Computed values

Crystal	Symmetry	Theory	Nv*K* for holes (HSE06)	Hole mass mh along the lowest-mass direction with the HSE06 hybrid functional [mₑ]	HSE06-calculated hole mass mh along the highest-mass direction [mₑ]	Minimum same-k energy spacing between the topmost valence band and the next near the valence band maximum in HSE06 [eV]	Assured hole complexity factor calculated with the HSE06 hybrid functional	Assured valence-band density of states effective mass at the HSE06 level [mₑ]
MgSn2O5	Cmcm	DFT-HSE06	4.5	0.63	15.26	0.19	4.2	3.78